single silicon atom on a perfect, unsupported monolayer of hexagonal BN by transition-state theory on rev-vdW-DF2 on r2SCAN+rVV10 geometries (remark: not checked against measurements; bonds of the sheet break open; the atom probably desorbs more easily than it passes; assumes that the spin changes freely; rough, by a factor of ten or more; no tunnelling) -> common logarithm of the rate per second of passage over the barrier through the sheet, from where it lands, at 25 °C -75.6, common logarithm of the rate per second of passage over the barrier through the sheet, from where it lands, at 400 °C -27.2
one O guest atom on free-standing monolayer 1H-WSe2 with a top-and-bottom pair of V_Se (closest possible) by transition-state theory on RPBE-D3(0) on r2SCAN+rVV10 geometries (remark: not checked against measurements; bonds of the sheet break open; only between two bound sites, not for getting free; assumes that the spin changes freely; leaving the opening costs more; rough, by a factor of ten or more; no tunnelling) -> common logarithm of the rate per second of passage over the barrier through the sheet, from where it lands, at 25 °C -16.7, common logarithm of the rate per second of passage over the barrier through the sheet, from where it lands, at 400 °C -0.1
one F atom on free-standing monolayer h-BN with a single N vacancy, the relaxed defect's two sides differ, and one is called the upper by transition-state theory on RPBE-D3(0) on r2SCAN+rVV10 geometries (remark: not checked against measurements; only between two bound sites, not for getting free; leaving the opening costs more; rough, by a factor of ten or more; no tunnelling) -> log₁₀ of the TST rate in s⁻¹ for crossing the sheet, starting where a guest arriving from above lands, 25 °C -52.3, log₁₀ of the TST rate in s⁻¹ for crossing the sheet, starting where a guest arriving from above lands, 400 °C -16.1